Calculated properties

| Formula | Space group | Case | Functional | Result |
|---|---|---|---|---|
| ilmenite-type sodium metaniobate | - | -2% biaxial strain in the (0001) plane | r²SCAN | strain component in the direction normal to (0001) 1.348 % |
| SiNH6F | R3m | - | DD-PBE0 | calculated direct band gap 9.102 eV |